DFT results

With PBE, we obtain for Hg3SSeTe (space group P3m1) a bulk modulus K of 40 GPa.
Calculations on Ni3Pt2Co3 (space group P4mm, #99) with PET-OMat-S (machine-learned potential) yield a bulk modulus K of 161 GPa.
Calculations on NaMgBi (space group P4/nmm) with AM05 yield a bulk modulus K of 24 GPa.
With PBE+D3(BJ), we obtain for SnCuO2 (space group P4mm, #99) (at 2 GPa) a bulk modulus K of 58 GPa.
Calculations on GeTi2O6 (space group C222, #21) with rigid-ion Morse (force field) yield a bulk modulus K of 98 GPa.
With PET-OMat-S (machine-learned potential), we obtain for Zr2Hf2C3N (space group R-3m, #166) a bulk modulus K of 230 GPa.
With PET-OMat-S (machine-learned potential), we obtain for RbGeBr3 (space group Pm-3m, #221) (at 2 GPa) a bulk modulus K of 31 GPa.
With MACE-MPA-0 (machine-learned potential), we obtain for ZrGeN2 (space group P4/mmm, #123) a bulk modulus K of 151 GPa.
With PET-MAD-S 1.6 (machine-learned potential), we obtain for Al2YScN4 (space group P2/m, #10) a bulk modulus K of 203 GPa.
Calculations on SnGeSi2O8 (space group Cmm2, #35) with SevenNet-l3i5+D3(BJ) (machine-learned potential) yield a bulk modulus K of 232 GPa.
Measurements on Ag (fcc, Fm-3m) find a bulk modulus of 103.6 GPa (298 K). Calculations on hcp Ag (space group P63/mmc, #194) with r2SCAN yield a bulk modulus K of 102 GPa.
Calculations on In2Au (space group Fm-3m, #225) with PET-MAD-S 1.6 (machine-learned potential) yield a bulk modulus K of 63 GPa.